r²SCAN+D3(BJ) predicts that the (110) surface plane of aluminum orthoniobate (AlNbO4) (I41md, No. 109) (9.1 Å film) has an electron affinity of 5.0 eV.

PBEsol+D3(BJ) gives a two-dimensional crystal of Li2SeI6 (R-3, No. 148) (2 layers) an electron affinity of 4.5 eV.